DFT results

| crystal | space group | case | method | calculated min. direct gap [eV] |
|---|---|---|---|---|
| LaLuY2O6 | Pm | -0.5% uniaxial strain along [100] | DFT-HSE06 | 5.521 |